DFT results

| Compound | Space group | Functional | abs. cross section per particle volume (small sphere in water, 400–700 nm) [μm²/μm³] | abs. cross section per particle volume (small sphere in water, 700–1350 nm) [μm²/μm³] |
|---|---|---|---|---|
| K2RhN2 | P-3m1 | r²SCAN | 28 | 0.24 |
| Ti3Al2O | P4132 | r²SCAN | 15 | 5.3 |